Simulation summary

PET-OMat-S (machine-learned potential) run on monoclinic In5P2AsSb2(010) slab [Cm, #8], film thickness 6.5 Å finished: surface energy γ = 0.44 J/m2
r²SCAN run on monoclinic Ti3CrN4(010) slab [C2/m, #12], film thickness 5.9 Å (remark: doubtful: it includes the strain energy of another functional's geometry) finished: surface energy γ = 2.76 J/m2
PBE+D3 run on orthorhombic BaSrBi(010) slab [Imm2, #44], film thickness 10.4 Å (remark: doubtful: it includes the strain energy of another functional's geometry) finished: surface energy γ = 0.52 J/m2
PBE run on hcp elemental iron(0001) slab, film thickness 7.7 Å (remark: doubtful) finished: surface energy γ = 2.91 J/m2; vs measured: Fe (Im-3m): mean surface energy 2.1 J/m² (generally measured just below the melting point)
PET-OMat-S (machine-learned potential) run on trigonal NiCuSb2(10-10) slab [P-3m1, #164], film thickness 10.5 Å finished: surface energy γ = 0.74 J/m2
optB88-vdW run on wolframite indium orthotantalate(001) slab [P2/c, #13], film thickness 10.4 Å (remark: doubtful: it includes the strain energy of another functional's geometry) finished: surface energy γ = 1.61 J/m2
PBE run on CuAs2 [Pnnm], (100) surface, 4.7 Å film finished: surface energy γ = 0.76 J/m2
PBEsol run on hexagonal MgCdZnTe3(10-10) slab [P63mc, #186], film thickness 11.6 Å finished: surface energy γ = 0.26 J/m2
PET-OMat-S (machine-learned potential) run on Na2Au2PbGe [Cm], (010) surface, 6.9 Å film finished: surface energy γ = 0.45 J/m2
r2SCAN+rVV10 run on monoclinic AuIn4(100) slab [C2/m, #12], film thickness 9.2 Å (remark: doubtful: it includes the strain energy of another functional's geometry) finished: surface energy γ = 0.61 J/m2
r²SCAN run on face-centered cubic titanium(001) slab, film thickness 16.2 Å (remark: doubtful: it includes the strain energy of another functional's geometry) finished: surface energy γ = 1.75 J/m2; vs measured: Ti (P63/mmc): mean surface energy 1.7 J/m²
MACE-MPA-0 (machine-learned potential) run on trigonal ordered Mg0.75Zn0.25O(11-20) slab [P3m1, #156], film thickness 4.9 Å finished: surface energy γ = 1.26 J/m2
PBE+D4 run on orthorhombic sodium monosulfide (Na2S) [Pnma, #62], (001) surface, film thickness 8.3 Å (remark: doubtful: it includes the strain energy of another functional's geometry) finished: surface energy γ = 0.44 J/m2
EAM (force field) run on AgZr2 [I4/mmm], (001) surface, 12.1 Å film finished: surface energy γ = 1.96 J/m2
PBEsol run on monoclinic FeCo3(001) slab [C2/c, #15], film thickness 4.0 Å finished: surface energy γ = 2.51 J/m2
LDA run on trigonal ordered Hg0.5Zn0.5Se(11-20) slab [P3m1, #156], film thickness 8.5 Å (remark: doubtful: it includes the strain energy of another functional's geometry) finished: surface energy γ = 0.29 J/m2
PW91 run on W6Mo [R-3], (11-20) surface, 17.9 Å film (remark: doubtful: it includes the strain energy of another functional's geometry) finished: surface energy γ = 3.67 J/m2
PET-MAD-S 1.6 (machine-learned potential) run on monoclinic TiVGeSi3(100) slab [C2, #5], film thickness 8.2 Å finished: surface energy γ = 1.87 J/m2
r²SCAN run on TiTaGe2Si2 [C2], (100) surface, 6.4 Å film finished: surface energy γ = 1.82 J/m2
PW91 run on zinc blende indium monobismuthide(110) slab, film thickness 9.7 Å (remark: doubtful: it includes the strain energy of another functional's geometry) finished: surface energy γ = 0.29 J/m2
r²SCAN run on Ca2ZnN2 [I4/mmm], (110) surface, 10.0 Å film (remark: doubtful: it includes the strain energy of another functional's geometry) finished: surface energy γ = 0.68 J/m2
PBE run on orthorhombic Pd2Al(010) slab [Pnma, #62], film thickness 8.2 Å finished: surface energy γ = 1.57 J/m2
PET-MAD-S 1.6 (machine-learned potential) run on orthorhombic ordered TiSe0.5S0.5(100) slab [Imm2, #44], film thickness 4.9 Å finished: surface energy γ = 1.31 J/m2
PBE run on orthorhombic TiMoSi2(100) slab [Pmn21, #31], film thickness 4.0 Å finished: surface energy γ = 1.92 J/m2
MACE-MPA-0 (machine-learned potential) run on Sc2In2AlN5 [C2/m], (100) surface, 18.3 Å film finished: surface energy γ = 1.73 J/m2
vdW-DF run on AlCu [R-3m], (11-20) surface, 7.0 Å film finished: surface energy γ = 1.03 J/m2
MACE-MPA-0 (machine-learned potential) run on tetragonal KMnP(100) slab [P4/nmm, #129], film thickness 9.5 Å (remark: not the ground state) finished: surface energy γ = 0.61 J/m2
WC run on WC-type tantalum(III) nitride(11-20) slab, film thickness 4.4 Å (remark: doubtful: it includes the strain energy of another functional's geometry) finished: surface energy γ = 3.62 J/m2
PET-OMat-S (machine-learned potential) run on trigonal CdNiO2(11-20) slab [P3m1, #156], film thickness 6.5 Å finished: surface energy γ = 0.63 J/m2
RPBE run on orthorhombic PdNiSi2(100) slab [Pmn21, #31], film thickness 10.2 Å (remark: doubtful: it includes the strain energy of another functional's geometry) finished: surface energy γ = 1.38 J/m2
PBEsol run on hexagonal MoRu(11-20) slab [P-6m2, #187], film thickness 5.5 Å finished: surface energy γ = 3.03 J/m2
PET-MAD-S 1.6 (machine-learned potential) run on trigonal PtSTe(11-20) slab [P3m1, #156], film thickness 7.7 Å finished: surface energy γ = 1.02 J/m2